Simulation summary

Compound	Symmetry	Theory	Result
O8PdSn2Sr2	C2/m	DFT-r2SCAN	mean Bader basin volume (Sr) 18.0 Å³; mean Bader basin volume (Pd) 11.1 Å³; mean Bader basin volume (Sn) 10.4 Å³; mean Bader basin volume (O) 15.1 Å³
Am2PN4	Pnma	DFT-r2SCAN	electrons per atom (filled shells, N 2p) 4.0; band centre from the Fermi level (filled shells, N 2p) -3.39 eV
GaLa4Te3	P2/c	r²SCAN+rVV10	elastic constant (C44) 46.4 GPa; elastic constant (C55) 47.2 GPa; elastic constant (C66) 31.9 GPa; elastic constant (C15) -21.3 GPa; elastic constant (C25) 19.8 GPa; elastic constant (C35) -0.1 GPa
Cs2O5Se2	Cm	r²SCAN+rVV10	mean electron effective mass 2.50 m_e
MgPuRhRu	F-43m	DFT-r2SCAN	mean Bader basin volume (Pu) 18.7 Å³; mean Bader basin volume (Mg) 5.5 Å³; mean Bader basin volume (Ru) 22.5 Å³; mean Bader basin volume (Rh) 22.2 Å³
CaNiSn	Pnma	DFT-r2SCAN	quadrupole coupling size (Ni) 9.86 MHz; highest NQR line (Ni) 5.23 MHz; field gradient Vzz (Sn) 7.85 ×10²¹ V/m²; field gradient's asymmetry (Sn) 0.02
Sc4RhAg3	P4/mmm	DFT-r2SCAN	mean interband ε2 from 800 to 2500 nm 13
Ge2NdNi	Cmcm	DFT-r2SCAN	bulk modulus 106 GPa